compound  symmetry  functional  result  experimental value
monoclinic Sc3AsTe2  C2/c  r2SCAN meta-GGA  reflectance (450 nm) 31 %; reflectance (550 nm) 28 %; reflectance (633 nm) 24 %; reflectance (650 nm) 23 %  -
Sc6GaSn2  P-62m  r2SCAN meta-GGA  permittivity at 633 nm (ε1) 1.0; permittivity at 633 nm (ε2) 22  -
CdTe  Pbca  r2SCAN+rVV10  electron density of states mass 0.13 m_e; effective density of conduction states at 300 K 1.1e+18 per cm³; distance to the next conduction band 0.35 eV; hole mass 0.51 m_e; hole density of states mass 0.66 m_e; effective density of valence states at 300 K 1.3e+19 per cm³  CdTe (zincblende, F-43m): hole mass = 0.66 m_e (77 K)
monoclinic IrY4Te2S  P2/m  r2SCAN+rVV10  interband ε2 (3 eV) 9.9; interband ε2 (5 eV) 11  -